| formula | symmetry | system | theory | result |
|---|---|---|---|---|
| SrCaMn4Ge4 | Cmmm | - | PBEsol+DMFT | largest local d moment surviving at long times in the paramagnet 3.389 Bohr magnetons; maximum instantaneous local moment of a d shell 3.567 Bohr magnetons |
| TiCu2Ga | Fm-3m | - | PBEsol+DMFT | largest local d moment surviving at long times in the paramagnet 0.151 Bohr magnetons; maximum instantaneous local moment of a d shell 1.658 Bohr magnetons; mass enhancement factor 1.161 |
| VPdAl2 | P4/mmm | - | PBEsol+DMFT | largest local d moment surviving at long times in the paramagnet 1.225 Bohr magnetons; maximum instantaneous local moment of a d shell 2.256 Bohr magnetons; mass enhancement factor 2.161 |
| HfTiSi | P4/nmm | +1.6% uniaxial strain along [110] | PBEsol+DMFT | largest local d moment surviving at long times in the paramagnet 0.280 Bohr magnetons; maximum instantaneous local moment of a d shell 1.653 Bohr magnetons; mass enhancement factor 1.218 |
| InVO4 | Pnc2 | - | PBEsol+DMFT | largest local d moment surviving at long times in the paramagnet 0.000 Bohr magnetons; maximum instantaneous local moment of a d shell 1.466 Bohr magnetons |
| SrRu2GeAs | I4mm | - | PBEsol+DMFT | largest local d moment surviving at long times in the paramagnet 0.088 Bohr magnetons; maximum instantaneous local moment of a d shell 1.439 Bohr magnetons; mass enhancement factor 1.125 |
| CuGaW2O6 | R3 | +0.8% biaxial strain in the (0001) plane | PBEsol+DMFT | largest local d moment surviving at long times in the paramagnet 0.001 Bohr magnetons; maximum instantaneous local moment of a d shell 0.212 Bohr magnetons; mass enhancement factor 1.000 |
| KBaV2O6 | Fm-3m | on the lattice of KBaTa2O6 | PBEsol+DMFT | largest local d moment surviving at long times in the paramagnet 0.242 Bohr magnetons; maximum instantaneous local moment of a d shell 1.534 Bohr magnetons; mass enhancement factor 1.394 |
| HfNbGe2 | Imm2 | - | PBEsol+DMFT | largest local d moment surviving at long times in the paramagnet 0.147 Bohr magnetons; maximum instantaneous local moment of a d shell 1.752 Bohr magnetons; mass enhancement factor 1.061 |
| MnCo2AuN | P4/mmm | on the lattice of MnCo2CuN | PBEsol+DMFT | largest local d moment surviving at long times in the paramagnet 3.316 Bohr magnetons; maximum instantaneous local moment of a d shell 3.525 Bohr magnetons |
| Mn2Mo | Fmmm | - | PBEsol+DMFT | largest local d moment surviving at long times in the paramagnet 2.359 Bohr magnetons; maximum instantaneous local moment of a d shell 2.957 Bohr magnetons |
| ZrCoAl5 | P4/mmm | - | PBEsol+DMFT | largest local d moment surviving at long times in the paramagnet 0.045 Bohr magnetons; maximum instantaneous local moment of a d shell 1.300 Bohr magnetons; mass enhancement factor 1.075 |